Simulation summary

zircon-type ZrSiO$_4$, H interstitial defect next to Si-site P, charge 0, Cs symmetry, local vibrational mode: the 2nd highest of 5, a bend or wag of H across its bond to P by r²SCAN → share of the mode's kinetic energy (on the defect's H) 0.94, share of the mode's kinetic energy (on an O 1.63 Å from the defect's P) 0.03, angle of the motion from the c axis (for the defect's H) 29 degrees
GaP, P-site O next to P-site N, charge 0, Cs symmetry, local vibrational mode: the 2nd highest of 5 by r²SCAN → share of the mode's kinetic energy (on the defect's N) 0.91, share of the mode's kinetic energy (on a Ga 2.05 Å from the defect's N, the higher in share of 2 such) 0.02, share of the mode's kinetic energy (on a Ga 2.05 Å from the defect's N, the lower in share of 2 such) 0.02, angle of the motion from a ⟨110⟩ direction (for the defect's N) 0 degrees